WMn (space group Cmmm), (010) slab, thickness t = 8.6 Å; GGA-PBEsol; near-Fermi-level density of states (DOS, window half-width ≈ 0.2 eV) 1.004 states/eV per atom; near-EF spin polarization 18.94 %; largest local spin magnetic moment μ_spin 1.911 Bohr magnetons
PtSeTe (space group P-3m1), (10-10) surface, 6.8 Å film; r²SCAN (remark: doubtful: it includes the strain energy of another functional's geometry); surface formation energy 0.4 J m-2